DFT results

compound & symmetry & system & method & mean atomic volume [Å³ per atom] \\
\hline
rhombohedral CdNiLa$_{2}$O$_{6}$ & R3, No. 146 & ordering with R3 symmetry, 71% of pairs unlike & DFT (r2SCAN) & 13.3 \\